First-principles data

compound, space group, case, method, remark, result
rhombohedral Mg2SiSe6S, #146, "freestanding sheet, 2L", PBE+D3(BJ), doubtful, valence band maximum below the vacuum level 5.03 eV
trigonal Mo2Se3Te, #156, "substitutional Sb impurity at the Mo site (next to 3 Se and 3 Te), 1 out of 8", DFT (r2SCAN), doubtful: it includes the strain energy of another functional's geometry, substitution energy E_sub 4.33 eV
rhombohedral ScSbSe2Te, #160, -, rev-vdW-DF2, -, lowest optical phonon frequency at Γ (imaginary shown as negative) 49.77 cm-1
(010) h-TiAl2 surface, -, 17.9 Å slab, DFT (LDA), -, average nearest-neighbor distance ⟨dNN⟩ 2.680 Å; film thickness (nucleus to nucleus) 16.13 Å; minimum interatomic distance 2.634 Å